Calculated properties

Task: estimate the r2SCAN+rVV10 result for AgO6TaW (R3, no. 146).
Answer: formation energy -2.27 eV per atom

Task: estimate the r2SCAN+rVV10 result for N3SrW (P21/c, no. 14).
Answer: formation energy -0.84 eV per atom

Task: estimate the r2SCAN+rVV10 result for Al5Sb3Te3 (Pmm2, no. 25).
Answer: formation energy -0.36 eV per atom

Task: estimate the HSE06 result for Li2CdCl4 (Imma).
Answer: formation energy -1.65 eV per atom